Simulation summary

compound  system  functional  remark  result
diffusion of oxygen along the Σ3 (112)[1-10] symmetrical tilt grain boundary in body-centered cubic molybdenum  -  DFT (PBEsol)  the same calculation in r2SCAN missed its lab check; the saddle lies below the minimum in this method, so it's no true barrier  minimum activation energy over directions, referenced to bulk diffusion 1.05 eV; Q$_{gb}$,min − Q$_{bulk}$ + E$_{seg}$ -0.54 eV
Rh self-diffusion along the coincidence interface of Rh(111) with Si-terminated 3C-SiC(111)  surface cell ratio 4:3, misorientation 30°, ε1 = 0.7% and ε2 = 0.7% in SiC  r2SCAN meta-GGA  this method missed its lab check; an idealized interface; metastable, as the host can rebuild around the defect; may depend on the cell's width  minimum activation energy over directions, referenced to bulk diffusion -0.64 eV
migration of Ga atoms along the symmetric Σ7 [-111] tilt grain boundary on the (321) plane in fcc Al  -  r2SCAN meta-GGA  this method missed its lab check; may depend on the cell's width  minimum activation energy over directions, referenced to bulk diffusion -0.50 eV; Q$_{gb}$,min − Q$_{bulk}$ + E$_{seg}$ -0.79 eV
Ag self-diffusion along the Σ17 (410)[001] symmetric tilt grain boundary in fcc Ag  -  DFT (PBEsol)  the same calculation in r2SCAN missed its lab check; may depend on the cell's width  minimum activation energy over directions, referenced to bulk diffusion -1.45 eV
Cu self-diffusion along the Σ13 (510)[001] symmetric tilt grain boundary in fcc Cu  -  RPBE  the same calculation in r2SCAN missed its lab check; may depend on the cell's width  minimum activation energy over directions, referenced to bulk diffusion -1.33 eV